With harmonic transition-state theory on RPBE//rev-vdW-DF2, we obtain for the reaction Ru(EtCp)(dmpd)* + O* → Ru(dmpd)* + cyclo[C(CH2CH3)CHCH(O)CHCH]* on Ru(10-11) (dmpd: 2,4-dimethylpentadienyl) (remark: only an estimate, as no saddle converged) a log10 of the forward rate constant in s⁻¹ (200 °C, per site at unit coverages) of 0.2, a log10 of the forward rate constant in s⁻¹ (300 °C, per site at unit coverages) of 2.4, a log10 of the forward rate constant in s⁻¹ (400 °C, per site at unit coverages) of 4.0 and a log10 of the backward rate constant in s⁻¹ (300 °C, per site at unit coverages) of -8.0.